Computed values

compound & symmetry & system & method & result & measured \\
\hline
Cs$_{2}$Si$_{2}$S$_{5}$ & P$\bar{4}$3m, no. 215 & - & PBE & theoretical density 2.48 g/cm3; E$_{coh}$ 3.90 eV atom⁻¹ & - \\
BaMnZnP$_{2}$ & P4$_{2}$/mmc, no. 131 & - & r2SCAN & formation energy per atom -0.93 eV atom⁻¹ & - \\
Ba$_{2}$Al$_{2}$ZrO$_{7}$ & C2/c, no. 15 & - & r2SCAN & formation energy per atom -3.37 eV atom⁻¹ & - \\
Ni$_{2}$SiO$_{4}$ (nickel orthosilicate) & Fd$\bar{3}$m, no. 227 & - & r2SCAN+U & theoretical density 5.32 g/cm3; energy relative to competing phases -7 meV/atom & density = 5.35 g/cm³ (spinel) \\
U$_{2}$O$_{2}$Te & I4/mmm, no. 139 & - & r2SCAN+rVV10 & formation energy per atom -2.67 eV atom⁻¹ & - \\
MgFeO(AsO$_{4}$) & C2/c, no. 15 & - & r2SCAN & formation energy per atom -1.89 eV atom⁻¹ & - \\
Li2MgMnN2 & P4/nmm & - & r2SCAN & theoretical density 3.18 g/cm3; energy relative to competing phases 83 meV/atom; E$_{coh}$ 3.55 eV atom⁻¹ & - \\
NaBeAsO$_{4}$ & Cc, no. 9 & - & DD-r2SCANH with spin-orbit coupling & difference between the lowest direct and fundamental band gaps (E$_{dir}$ − E$_{g}$) in DD-r2SCANH 0.08 eV & - \\
LiBaAgS$_{2}$ & I$\bar{4}$m2, no. 119 & - & HSE06 & magnetic moment per atom 0.00 μB per atom & - \\
Y$_{2}$AuZn & P4/mmm, no. 123 & NM calculation & r2SCAN & shear modulus G 40 GPa; Young's modulus 103 GPa & - \\
La$_{2}$TaSbO$_{8}$ & I$\bar{4}$, no. 82 & - & HSE06 & magnetic moment per atom 0.00 μB per atom & - \\
Yb$_{3}$Mg$_{2}$Ga & P$\bar{3}$m1, no. 164 & - & r2SCAN & bulk modulus B 37 GPa & - \\